Calculated properties

- lanthanum copper oxyselenide (space group P4/nmm), N_O center: r2SCAN with HSE06 band edges charge-state transition level (-1/0) referenced to the VBM 0.04 eV, charge-state transition level (-1/0) under the CBM 2.68 eV
- AgBiP2S6 (space group P-1), As_S center, site 2i at 0.32 0.3 0.03: HSE charge-state transition level (-1/+1) referenced to the VBM 0.73 eV, charge-state transition level (-1/+1) under the CBM 1.18 eV
- ScWN3 (space group R3c), V_N center: r2SCAN with HSE06 band edges (remark: further charges may be stable) charge-state transition level (+1/+3) referenced to the VBM 2.33 eV, charge-state transition level (+1/+3) under the CBM 0.11 eV
- TeSe5 (space group C2), As_Se center, site 2b at 0 0.95 0.5: DD-RSH-CAM charge-state transition level (-1/+1) referenced to the VBM 0.54 eV, charge-state transition level (-1/+1) under the CBM 0.81 eV
- In2Ti2O7 (space group C2/m), O_i center: HSE charge-state transition level (+1/+2) referenced to the VBM 0.96 eV, charge-state transition level (+1/+2) under the CBM 3.90 eV, charge-state transition level (0/+1) referenced to the VBM 1.27 eV, charge-state transition level (0/+1) under the CBM 3.60 eV, charge-state transition level (-2/0) referenced to the VBM 2.90 eV, charge-state transition level (-2/0) under the CBM 1.96 eV
- akimotoite (magnesium metasilicate) (space group R-3), O_i center: HSE (remark: further charges may be stable) charge-state transition level (0/+1) referenced to the VBM 1.29 eV, charge-state transition level (0/+1) under the CBM 6.85 eV, charge-state transition level (-2/0) referenced to the VBM 4.86 eV, charge-state transition level (-2/0) under the CBM 3.27 eV
- Sr2ScSbO6 (space group P2_1/c), N_O center, site 4e at 0.31 0.23 0.03: r2SCAN with HSE06 band edges charge-state transition level (0/+1) referenced to the VBM 1.47 eV, charge-state transition level (0/+1) under the CBM 4.23 eV, charge-state transition level (-1/0) referenced to the VBM 2.30 eV, charge-state transition level (-1/0) under the CBM 3.41 eV
- aluminum orthotantalate (space group C2/m), N_O center, site 4i at 0.36 0 0.3: HSE charge-state transition level (-1/0) referenced to the VBM 2.37 eV, charge-state transition level (-1/0) under the CBM 3.37 eV